Calculated properties

rev-vdW-DF2 gives Al(N(CH3)2)(acac) adsorbed on Al-terminated Ni2Al3(10-11) (acac: acetylacetonate) a closest Al(ads)–Ni(surf) contact of 2.48 Å, a shortest adsorbate-surface Al-Al bond length of 2.61 Å, a closest C(ads)–Al(surf) contact of 2.16 Å, a closest O(ads)–Al(surf) contact of 1.91 Å, a closest N(ads)–Al(surf) contact of 2.11 Å and a longest C-C bond length in the adsorbate of 1.52 Å.